Calculated properties

Within r²SCAN, PdAl4Si (space group I41/amd) is found to have an unscreened free-electron (Drude) plasma energy of 3.96 eV, an energy of the lowest-lying plasmon of 16.38 eV, a percentage of solar radiation absorbed by an opaque slab of 41 %, a visible transmittance T_vis at a film thickness of 10 nm of 10 %, a width of the hyperbolic region of 0.00 eV and a mean imaginary dielectric constant ε₂ due to interband transitions at wavelengths of 800 to 2500 nm of 24.